Computed values

Within r2SCAN+rVV10, α-Ti (space group P63/mmc) is found to have an E_form of 0.0 eV per atom.
LiTmTe2 (space group P-3m1) was studied in r2SCAN+rVV10, where its E_form equals -1.5 eV per atom.
Pt (space group Fm-3m) (no spin) was studied in r2SCAN+rVV10, where its E_form equals 0.0 eV per atom.
InSb2Se3 (space group No. 12) was studied in r2SCAN+rVV10, where its E_form equals -0.3 eV per atom.
Within r2SCAN, TlHg4Se5 (space group No. 160) is found to have an E_form of -0.2 eV per atom.
Within r2SCAN, KCu7S4 (space group P1) is found to have an E_form of -0.4 eV per atom.
CdGe2O5 (space group No. 2) was studied in r2SCAN+rVV10, where its E_form equals -1.8 eV per atom.
Ti3Tc2Zn (space group P4/mmm) was studied in r2SCAN, where its E_form equals -0.5 eV per atom.